{"formula": "orthorhombic Nb4VRu", "sg": "Cmmm", "xc": "OFR2", "remark": "doubtful: it includes the strain energy of another functional's geometry", "ΔE_mix vs. Cmmm Nb5Ru and Cmmm V5Ru [meV/atom]": 42.22}